{"formula": "NaLi2BrCl2", "sg": "Cmc21", "xc": "r²SCAN", "static k value": 4.8}
{"formula": "Ba₃Hg₂O₅", "sg": "P3̄m1, no. 164", "xc": "r2SCAN+rVV10", "static k value": 11.9}
{"formula": "Sr2PtTiO6", "sg": "I4/m", "xc": "r²SCAN", "static k value": 30.9}
{"formula": "LiPbCl₃", "sg": "R3c, no. 161", "xc": "r2SCAN+rVV10", "static k value": 16.5}
{"formula": "Sr2H3Br", "sg": "P-3m1", "xc": "r²SCAN", "static k value": 10.6}
{"formula": "KAlBr₄", "sg": "I4₁/a, no. 88", "xc": "r2SCAN+rVV10", "static k value": 5.8}
{"formula": "Pb2OF2", "sg": "P42/mcm", "xc": "r²SCAN", "static k value": 17.5}
{"formula": "KB₅C", "sg": "P4/nmm, no. 129", "xc": "r²SCAN", "static k value": 6.7}
{"formula": "Pb(BF₄)F", "sg": "Cm, no. 8", "xc": "r²SCAN", "static k value": 16.0}
{"formula": "AlSiP", "sg": "Imm2, no. 44", "xc": "HSE06", "static k value": 10.4}
{"formula": "Ho₂MgTiO₆", "sg": "P2₁/m, no. 11", "xc": "r²SCAN", "static k value": 31.2}
{"formula": "Ca₅MgP₄", "sg": "P2₁/m, no. 11", "xc": "r2SCAN+rVV10", "static k value": 16.0}